Calculated properties

Fe2PdNi6 (C2/m), (001) surface, 14.3 Å film by DFT (PBEsol) -> E_vac − E_F 4.61 eV
GaZnTiZr (I4̄m2), (100) facet, 6.2 Å thick film by vdW-DF2 -> E_vac − E_F 4.10 eV